{"compound": "amorphous In2O3", "system": "O atom (bonded to 4 In; 2.72 Å from the defect) at interstitial H (charge -1; as H on metal; nearest metals In at 2.1 Å, In at 2.2 Å, In at 2.4 Å, In at 2.5 Å and In at 3.2 Å)", "method": "DFT (r2SCAN)", "remark": "not checked against measurements; a learned potential made the glass; usually not the lowest form at this charge; includes a lasting rearrangement of the glass; without the cell's charged background, about 0.2 eV higher per unit of positive charge; with the core hole its sign may differ", "initial-state oxygen 1s core-electron binding energy minus its mean value in the film without defects [eV]": 0.49, "O 1s binding energy shift in the initial-state approximation, relative to the same atom without the defect [eV]": 0.16}
{"compound": "amorphous Ga-Zn-O with Ga:Zn = 1:2", "system": "O atom (bonded to 1 Ga and 2 Zn; to 1 Ga and 3 Zn without the defect; 2.89 Å from the defect) at an O vacancy holding one H (charge +1; as H on metal; the missing O was bonded to 3 Ga; nearest metals Ga at 1.8 Å, Ga at 1.9 Å, Ga at 2.5 Å, Zn at 3.4 Å and Zn at 3.6 Å)", "method": "DFT (r2SCAN)", "remark": "not checked against measurements; a learned potential made the glass; includes a lasting rearrangement of the glass; without the cell's charged background, about 0.2 eV higher per unit of positive charge; with the core hole its sign may differ", "initial-state oxygen 1s core-electron binding energy minus its mean value in the film without defects [eV]": -0.08, "O 1s binding energy shift in the initial-state approximation, relative to the same atom without the defect [eV]": -0.10}
{"compound": "a-InGaZnO (In:Ga:Zn = 3:1:1)", "system": "O atom (bonded to 2 In, 1 Ga and 1 Zn; 4.00 Å from the defect) at interstitial H (charge -1; as H on metal; nearest metals In at 1.9 Å, In at 2.0 Å, Zn at 2.7 Å, Ga at 2.9 Å and In at 3.4 Å)", "method": "DFT (r2SCAN)", "remark": "not checked against measurements; a learned potential made the glass; usually not the lowest form at this charge; without the cell's charged background, about 0.2 eV higher per unit of positive charge; with the core hole its sign may differ", "initial-state oxygen 1s core-electron binding energy minus its mean value in the film without defects [eV]": 0.30, "O 1s binding energy shift in the initial-state approximation, relative to the same atom without the defect [eV]": -0.08}
{"compound": "amorphous In-Ga-O with In:Ga = 1:2", "system": "O atom (bonded to 1 In and 2 Ga; 2.96 Å from the defect) at an O vacancy (charge +2; the missing O was bonded to 1 In and 2 Ga; nearest metals Ga at 2.0 Å, Ga at 2.1 Å, In at 2.2 Å, Ga at 3.3 Å and Ga at 3.5 Å)", "method": "DFT (r2SCAN)", "remark": "not checked against measurements; a learned potential made the glass; without the cell's charged background, about 0.2 eV higher per unit of positive charge; with the core hole its sign may differ", "initial-state oxygen 1s core-electron binding energy minus its mean value in the film without defects [eV]": 0.58, "O 1s binding energy shift in the initial-state approximation, relative to the same atom without the defect [eV]": 0.25}
{"compound": "amorphous In-Ga-O with In:Ga = 1:1", "system": "O atom (bonded to 1 In and 2 Ga; 3.53 Å from the defect) at an O vacancy (charge +2; the missing O was bonded to 2 In and 2 Ga; nearest metals Ga at 2.0 Å, Ga at 2.1 Å, In at 2.4 Å, In at 2.5 Å and Ga at 3.2 Å)", "method": "DFT (r2SCAN)", "remark": "not checked against measurements; a learned potential made the glass; without the cell's charged background, about 0.2 eV higher per unit of positive charge; with the core hole its sign may differ", "initial-state oxygen 1s core-electron binding energy minus its mean value in the film without defects [eV]": -0.08, "O 1s binding energy shift in the initial-state approximation, relative to the same atom without the defect [eV]": 0.17}
{"compound": "amorphous Ga-Zn-O with Ga:Zn = 1:1", "system": "O atom (of a hydroxyl; neighbours Zn at 1.94 Å (which has 4 O), Zn at 2.08 Å (4 O), Zn at 2.20 Å (4 O); H at 0.968 Å; 0.97 Å from the defect) at interstitial H (charge +1; as a hydroxyl; nearest metals Zn at 2.3 Å, Zn at 2.4 Å, Zn at 2.4 Å, Zn at 2.6 Å and Ga at 3.6 Å)", "method": "DFT (r2SCAN)", "remark": "not checked against measurements; a learned potential made the glass; without the cell's charged background, about 0.2 eV higher per unit of positive charge; with the core hole its sign may differ", "initial-state oxygen 1s core-electron binding energy minus its mean value in the film without defects [eV]": 1.09, "O 1s binding energy shift in the initial-state approximation, relative to the same atom without the defect [eV]": 1.34}
{"compound": "amorphous In-Ga-Zn oxide (In:Ga:Zn = 2:1:1)", "system": "O atom (bonded to 3 In; to 4 In without the defect; 3.09 Å from the defect) at an O vacancy holding two H (charge 0; as two H on metals; the missing O was bonded to 1 In, 2 Ga and 1 Zn; nearest metals Ga at 1.7 Å, Zn at 1.8 Å, In at 2.2 Å, Ga at 3.1 Å and In at 3.7 Å)", "method": "DFT (r2SCAN)", "remark": "not checked against measurements; a learned potential made the glass; with the core hole its sign may differ", "initial-state oxygen 1s core-electron binding energy minus its mean value in the film without defects [eV]": -0.49, "O 1s binding energy shift in the initial-state approximation, relative to the same atom without the defect [eV]": -0.31}
{"compound": "a-InGaZnO4 (cooling rate 3 K/ps)", "system": "O atom (bonded to 1 In, 1 Ga and 2 Zn; to 1 In and 3 Zn without the defect; 2.91 Å from the defect) at an O vacancy with one H 2.1 Å away (charge -1; as H on metal; the missing O was bonded to 2 In, 1 Ga and 1 Zn; the metals nearest to the vacant site are In at 1.3 Å, In at 2.1 Å, Ga at 2.3 Å, Zn at 2.7 Å and Ga at 3.4 Å)", "method": "DFT (r2SCAN)", "remark": "not checked against measurements; a learned potential made the glass; metals trap two of the electrons, and in HSE06 such forms are almost never as stable as charge +1; without the cell's charged background, about 0.2 eV higher per unit of positive charge; with the core hole its sign may differ", "initial-state oxygen 1s core-electron binding energy minus its mean value in the film without defects [eV]": -0.16, "O 1s binding energy shift in the initial-state approximation, relative to the same atom without the defect [eV]": 0.04}